{"formula": "MgCuAgSnTe4", "sg": "P222", "case": "periodic 1/1 multilayer", "xc": "r²SCAN", "mean atomic volume [Å^3/atom]": 31.7}